{"compound": "Cs2Ce2Se5", "space_group": "Cmce", "method": "r2SCAN+rVV10 shifted to the HSE06 gap", "RI at 589 nm (along a)": 2.90, "refractive index nb at 589 nm": 2.63, "RI at 589 nm (along c)": 2.64}